Calculated properties

Tl2Mn3Se4 [C2/m] / r2SCAN / mass density 6.27 g/cm³ / decomposition energy (negative if stable) 26 meV per atom / energy of cohesion 3.44 eV per atom
NdSSnY [No. 109] / r2SCAN+rVV10 / mass density 5.89 g/cm³ / density of states at the Fermi level 0.22 per eV per atom
AuTeTl [No. 51] / r2SCAN+rVV10 / mass density 9.69 g/cm³ / decomposition energy (negative if stable) 3 meV per atom / energy of cohesion 3.10 eV per atom / density of states at the Fermi level 0.07 per eV per atom
Gd2NiSb4 [No. 115] / r2SCAN+rVV10 / mass density 8.18 g/cm³ / decomposition energy (negative if stable) 14 meV per atom / energy of cohesion 4.37 eV per atom / density of states at the Fermi level 0.43 per eV per atom
O4Sr2V [No. 14] / r2SCAN+U / mass density 4.54 g/cm³ / decomposition energy (negative if stable) 20 meV per atom
AlLiTi2 [No. 225] / PBE / mass density 3.36 g/cm³ / decomposition energy (negative if stable) 191 meV per atom / energy of cohesion 3.95 eV per atom / density of states at the Fermi level 0.72 per eV per atom
BaPd(CO3)2 [R-3] / r2SCAN / mass density 4.49 g/cm³ / decomposition energy (negative if stable) 84 meV per atom / energy of cohesion 5.51 eV per atom
EuO4Sb [No. 13] / r2SCAN / mass density 7.10 g/cm³ / decomposition energy (negative if stable) 44 meV per atom / energy of cohesion 4.97 eV per atom